Calculated properties

- Sr2TiIrO6 (C2/m): r2SCAN net magnetization 0.097 T, spin polarization at the Fermi level -92 %
- Eu(NO₃)(OH)₂ (P2₁, monoclinic): r2SCAN+rVV10 mean Eu Bader volume 14.6 Å^3, mean N Bader volume 5.1 Å^3, mean H Bader volume 2.0 Å^3, mean O Bader volume 13.0 Å^3